Simulation summary

Crystal	Symmetry	Case	Method	Remark	Result
Ni(iPr-dad)2 adsorbed on Ni/Si-terminated NiSi(111) precovered with 2.6 H per nm²	-	1.54 nm² cell, iPr-dad: 1,4-diisopropyl-1,4-diazabutadiene	optB88-vdW//rev-vdW-DF2	the same calculation in rev-vdW-DF2 missed its lab check on clean surfaces; it binds differently on the clean surface	change in adsorption energy from the clean surface (positive if weaker) 0.48 eV
diamond cubic elemental silicon	Fd-3m	Li at an interstitial site neighboring substitutional Pt, charge 0, spin 1/2, about C1 symmetry, nucleus: Si with 1 Pt at 2.34 Å, 3 Si at 2.37 to 2.38 Å and 1 Li at 2.66 Å, 2.34 Å from the atom with the most spin	PBEsol on HSE06 geometries	the ground state is unsure; rough, as it's sensitive to the k-mesh; the isotropic part lacks core polarization	isotropic ²⁹Si hyperfine coupling a 9.85 MHz; axial ²⁹Si hyperfine coupling b (A∥ = a + 2b) 0.45 MHz
carbon (C)	Fd-3m	substitutional O neighboring substitutional Mg, charge 0, spin 1, about Cs symmetry	DFT-HSE06	such values missed their lab check; the ground state is unsure; not corrected for spin contamination	zero-field splitting D (spin-spin part only) -3112 MHz; size of the zero-field splitting E (spin-spin part only) 253 MHz
amorphous oxide of In and Ga in the atomic ratio 2:1	-	In atom (with a share of the trapped electrons; neighbours O at 2.12, 2.14, 2.20, 2.24 and 2.36 Å; nearest metal Ga at 3.08 Å; 2.83 Å from the defect) at interstitial H (charge -1; as a hydroxyl; nearest metals In at 2.5 Å, Ga at 2.7 Å, In at 2.8 Å, In at 2.8 Å and Ga at 2.9 Å)	HSE06 on r2SCAN geometries	such values missed their lab check, which had only other elements; a learned potential made the glass; it may ionize in a larger cell; metals trap two of the electrons, and in HSE06 such forms are almost never as stable as charge +1; includes a lasting rearrangement of the glass	quadrupole coupling C_Q of ¹¹⁵In 228 MHz; field-gradient asymmetry η 0.78